Simulation summary

Compound; Space group; Case; Theory; Remark; Result
orthorhombic silver aluminate; -; Ag monovacancy, in equilibrium with the phases into which the crystal would decompose; r²SCAN with HSE06 band edges; further charges may be stable; "formation energy in the 0 charge state with the Fermi level at the valence band maximum 1.04 eV; formation energy in the -1 charge state with the Fermi level at the valence band maximum 2.24 eV"
Ag2Ta4O11; R-3c, rhombohedral; Sm incorporated on the Ag sublattice, in equilibrium with the phases into which the crystal would decompose; r²SCAN with HSE06 band edges; further charges may be stable; "formation energy in the +2 charge state with the Fermi level at the valence band maximum -2.88 eV; formation energy in the +1 charge state with the Fermi level at the valence band maximum 1.24 eV; formation energy in the 0 charge state with the Fermi level at the valence band maximum 5.37 eV"
monazite-type lanthanum vanadate; -; vanadium self-interstitial, in the growth that favours it most; r²SCAN with HSE06 band edges; -; "formation energy in the +5 charge state with the Fermi level at the valence band maximum -10.90 eV; formation energy in the +4 charge state with the Fermi level at the valence band maximum -9.40 eV; formation energy in the +3 charge state with the Fermi level at the valence band maximum -7.22 eV; formation energy in the +2 charge state with the Fermi level at the valence band maximum -4.63 eV; formation energy in the +1 charge state with the Fermi level at the valence band maximum -1.13 eV; formation energy in the 0 charge state with the Fermi level at the valence band maximum 2.85 eV"
Ca2Pt3O8; R-3m, rhombohedral; Pt on the Ca site, in equilibrium with the phases into which the crystal would decompose; r²SCAN with HSE06 band edges; further charges may be stable; "formation energy in the +1 charge state with the Fermi level at the valence band maximum 2.03 eV; formation energy in the 0 charge state with the Fermi level at the valence band maximum 1.91 eV; formation energy in the -1 charge state with the Fermi level at the valence band maximum 4.94 eV"
PtTeSe4; C2/m, monoclinic; Te monovacancy, in the growth that favours it most; r²SCAN+rVV10 with HSE06 band edges; further charges may be stable; "formation energy in the 0 charge state with the Fermi level at the valence band maximum 1.24 eV; formation energy in the -1 charge state with the Fermi level at the valence band maximum 1.29 eV; formation energy in the -2 charge state with the Fermi level at the valence band maximum 1.63 eV; formation energy in the -3 charge state with the Fermi level at the valence band maximum 2.47 eV; formation energy in the -4 charge state with the Fermi level at the valence band maximum 2.92 eV"
MgHg3Te4; P-43m; F on Te's site, in the growth that favours it most; r²SCAN+rVV10 with HSE06 band edges; -; "formation energy in the +1 charge state with the Fermi level at the valence band maximum 1.53 eV; formation energy in the 0 charge state with the Fermi level at the valence band maximum 2.29 eV; formation energy in the -1 charge state with the Fermi level at the valence band maximum 3.11 eV"
CdAsP; I2_12_12_1, orthorhombic; S incorporated on the P sublattice, in the growth that favours it most; r²SCAN with HSE06 band edges; -; "formation energy in the +1 charge state with the Fermi level at the valence band maximum 0.33 eV; formation energy in the 0 charge state with the Fermi level at the valence band maximum 1.46 eV; formation energy in the -1 charge state with the Fermi level at the valence band maximum 3.26 eV"
ZnIn2TeSe3; P1, triclinic; F incorporated on the Te sublattice, in the growth that favours it most; r²SCAN+rVV10 with HSE06 band edges; -; "formation energy in the +1 charge state with the Fermi level at the valence band maximum 0.39 eV; formation energy in the 0 charge state with the Fermi level at the valence band maximum 1.71 eV; formation energy in the -1 charge state with the Fermi level at the valence band maximum 2.44 eV; formation energy in the -2 charge state with the Fermi level at the valence band maximum 4.79 eV"
Ga4As3P; P-43m, cubic; O incorporated on the As sublattice, in the growth that favours it most; r²SCAN with HSE06 band edges; -; "formation energy in the +1 charge state with the Fermi level at the valence band maximum 1.59 eV; formation energy in the 0 charge state with the Fermi level at the valence band maximum 2.65 eV; formation energy in the -1 charge state with the Fermi level at the valence band maximum 3.41 eV; formation energy in the -2 charge state with the Fermi level at the valence band maximum 5.58 eV; formation energy in the -3 charge state with the Fermi level at the valence band maximum 7.55 eV"
Cs5BiMo4O16; C2/c, monoclinic; Pb incorporated on the Bi sublattice, in the growth that favours it most; r²SCAN with HSE06 band edges; further charges may be stable; formation energy in the -1 charge state with the Fermi level at the valence band maximum 2.48 eV
CsCdBr3; P63/mmc; interstitial Br, in the growth that favours it most; r²SCAN+rVV10 with HSE06 band edges; -; "formation energy in the +1 charge state with the Fermi level at the valence band maximum 1.09 eV; formation energy in the 0 charge state with the Fermi level at the valence band maximum 2.37 eV; formation energy in the -1 charge state with the Fermi level at the valence band maximum 4.20 eV"
HgBeSe2; Pna2_1, orthorhombic; F incorporated on the Se sublattice, site 4a at 0.05 0.6 0.67, in the growth that favours it most; r²SCAN with HSE06 band edges; -; "formation energy in the +1 charge state with the Fermi level at the valence band maximum 0.48 eV; formation energy in the -1 charge state with the Fermi level at the valence band maximum 2.88 eV; formation energy in the -2 charge state with the Fermi level at the valence band maximum 5.46 eV; formation energy in the -3 charge state with the Fermi level at the valence band maximum 7.46 eV"